| formula | symmetry | functional | result |
|---|---|---|---|
| C3H6K2N10O4 | P-1 | r2SCAN+rVV10 | cell volume per atom 10.8 A^3/atom |
| rhombohedral Sr₅Ga₉ | No. 166 | DFT-r2SCAN | ε2^inter(0.5 eV) 40; ε2^inter(0.75 eV) 48; ε2^inter(1 eV) 41; ε2^inter(1.25 eV) 36; ε2^inter(1.5 eV) 28; ε2^inter(2 eV) 23 |